Within HSE, a pair made of a vacant Hf site and a H interstitial (Va(Hf)–H(i)) in monoclinic HfO2 [P2_1/c, No. 14] (net spin moment: 1 μB for charge 0, 0 μB for charge -1) (remark: the host also self-traps holes; from an extrapolated curve; such barriers missed their lab check, and real ones can be far lower) is found to have a classical capture barrier from the configuration-coordinate curves (hole capture at charge -1) of 0.03 eV.
the transition state of the gas-phase protolysis Hf(N(CH3)2)4 + (CH3)3CNH2 → Hf((CH3)3CNH)(N(CH3)2)3 + HN(CH3)2 (singlet PES) was studied in ωB97X-D3(BJ), where its Hf-N distance (breaking bond) equals 2.29 Å, its Hf-N Mayer bond order (breaking bond) equals 0.57, its H-N distance (breaking bond) equals 1.31 Å, its H-N Mayer bond order (breaking bond) equals 0.41, its Hf-N distance (forming bond) equals 2.32 Å and its Hf-N Mayer bond order (forming bond) equals 0.57.
A Si interstitial (Si(i)) in Al3As4In [P-43m, No. 215] (chemically ordered alloy) was studied in r2SCAN with HSE06 band edges (remark: a lower state may be missing), where its transition level above valence band (+2/0) equals 0.99 eV and its transition level below conduction band (+2/0) equals 1.16 eV.
Interstitial Ag in GeSi3 [P-4m2] (an ordered alloy) was studied in DD-RSH-CAM (remark: a lower state may be missing; a less sure level; may be too deep; less sure for a partly filled d or f shell; this method missed its lab check), where its transition level below conduction band (+1/0) equals 0.03 eV.
The reaction O-H* + Si3H8 → O-SiH2(SiH3)* + SiH4 (first ligand exchange) on SiO2 (amorphous, OH coverage 4.1 nm⁻²) (cell area 1.45 nm²) was studied in HSE06-D3(BJ)//r2SCAN+rVV10 (remark: one patch of a glass that a learned potential made), where its lowest unoccupied level of the slab (after the step, with any gaseous product gone, relative to vacuum) equals -1.82 eV.
The band of the rock of CH3 bonded to Si (mixed with the antisymmetric Si-C stretch of CH3 bonded to Si; the lower in wavenumber of 2 such; 2 modes per cell) at the reacting site after the step O-H* + SiMe3(NMe2) → O-SiMe3* + HNMe2 on hydroxylated h-La2O3(0001) slab carrying 10.0 OH groups per nm² (1.2 nm² surface cell) was studied in r2SCAN+rVV10 (remark: one of several forms of this termination; the product may have lower forms), where its share of the named motion in the band equals 67 %.
aqueous-phase acidic Si–F hydrolysis with H3O⁺ in a Si(SiH3)3–F cluster representing silicon after halogen etching (plus 4 explicit H2O, etchant conc. 1 M, proceeding directly with no adduct on a path other than the lowest found) was studied in PBE0-D3(BJ)/SMD//B3LYP-D4 (remark: this method missed its lab check; probably too high, as the hydronium must stay beside the bond), where its Gibbs energy barrier at 25 °C (largest rise from the reactants or any minimum reached first) equals 74.7 kJ/mol.
Within HSE06-D3(BJ)//r2SCAN+rVV10, the reaction F* + H* → HF(g) (recombinative desorption) at the two atoms of one dimer (Si-F and Si-H) on otherwise clean Si(001)-2×1 (2.36 nm² cell) (remark: not checked against measurements) is found to have a reaction energy (to the separated products) of 2.89 eV.